First-principles data

r2SCAN meta-GGA gives ZnGa2STe2Se (P1) (+1.6% biaxial strain in the (100) plane, other dimensions held) a mean distance to the nearest neighbour of 2.441 Å, a shortest distance from S to its first shell of neighbours of 2.327 Å and a longest distance from S to its first shell of neighbours of 2.404 Å.
GGA-PBEsol gives BaZrAsPO8 (Cm) a highest zone-centre vibration of the computed cell of 1124 cm⁻¹.
PET-OMat-S (machine-learned potential) predicts that HfAu4 (I4/m) (-0.5% uniaxial strain along [001]) has a lowest optical phonon at the zone centre (negative if imaginary) of 68.47 cm⁻¹.
PET-OMat-S (machine-learned potential) predicts that NbTi3Sb2P2 (P3m1) (+3% uniaxial strain along [0001]) has an energy relative to the unstrained cell of 4.725 meV/atom and a uniaxial stress, positive in tension of 3.083 GPa.
r2SCAN meta-GGA gives Zr2NbC2N (I4/mmm) a density of states within about 0.2 eV of the Fermi level of 0.301 states/eV per atom, a Drude plasma energy (mean over directions) of 6.269 eV, a Drude plasma energy (in the basal plane) of 6.079 eV, a Drude plasma energy (along c) of 6.635 eV, a resistivity times mean free path, ρλ (mean over directions) of 9.920 10⁻¹⁶ Ω m² and a resistivity times mean free path, ρλ (in the basal plane) of 10.38 10⁻¹⁶ Ω m².
r2SCAN+D3(BJ) gives BeTe (Fm-3m) an energy of formation of 0.11 eV per atom.
HSE06 hybrid DFT predicts that Rb3Ag3Sb2 (R-3m) has a computed band gap of 1.80 eV.
PET-OMAD-S (machine-learned potential) predicts that ordered Hf0.5Ti2.5MoGa2 (C2/m) (+0.8% biaxial strain in the (001) plane) has a lowest optical phonon at the zone centre (negative if imaginary) of 68.27 cm⁻¹.
r2SCAN+rVV10 gives zincblende beryllium selenide (F-43m) (+1% biaxial strain in the (001) plane) a volume of 17.3 Å³ per atom.
GGA-PBEsol predicts that CuAlI4 (I-4) has a mean electron mass of 0.35 electron masses.
r2SCAN meta-GGA predicts that ordered Cd0.5Hg0.5Te (P-4m2) (1 + 1 superlattice) (remark: doubtful: two programs disagree under PBEsol) has a mean lattice thermal conductivity at 300 K of 1.304 W/(m K), a lattice thermal conductivity across the c axis at 300 K of 1.356 W/(m K) and a mean lattice thermal conductivity at 300 K with a single isotope of each element of 1.308 W/(m K).
HSE06 hybrid DFT gives LiScC (F-43m) (+1% uniaxial strain along [111]) a computed band gap of 1.70 eV.